Simulation summary

SCAN run on polar orthorhombic hafnia (space group Pca2_1) (remark: doubtful: it includes the strain energy of another functional's geometry) finished: ΔE (vs. P21/c phase) = 21.82 meV atom⁻¹
PBEsol run on bridgmanite (magnesium metasilicate) (space group Pnma) finished: ΔE (vs. P21/c phase) = 131.7 meV atom⁻¹
PBE run on rutile (titania) (remark: doubtful: it includes the strain energy of another functional's geometry) finished: ΔE (vs. P21/c phase) = -33.81 meV atom⁻¹
r2SCAN run on NbO4V (space group Cmmm) (remark: doubtful: it includes the strain energy of another functional's geometry) finished: ΔE (vs. P21/c phase) = 34.30 meV atom⁻¹
PBE run on zinc germanium nitride (space group P3m1) finished: ΔE (vs. P21/c phase) = 119.8 meV atom⁻¹
LAK run on HZO (space group I4_1/a) (remark: doubtful: it includes the strain energy of another functional's geometry) finished: ΔE (vs. P21/c phase) = 17.19 meV atom⁻¹
LDA run on molybdenum(VI) oxide-II (space group P2_1/m) finished: ΔE (vs. P21/c phase) = 41.04 meV atom⁻¹
PET-MAD-S 1.6 (machine-learned potential) run on zirconium(IV) sulfide (space group Fm-3m) finished: ΔE (vs. P21/c phase) = 244.7 meV atom⁻¹